{"compound": "Au1 B1 Ba1 O3", "space_group": "P2_1/m, No. 11", "method": "DFT-HSE06", "calculated band-gap energy [eV]": 2.10}